Simulation summary

* In2Al3N5 (space group R-3m, no. 166), external pressure of 7.5 GPa: r2SCAN volume 9.7 Å³/atom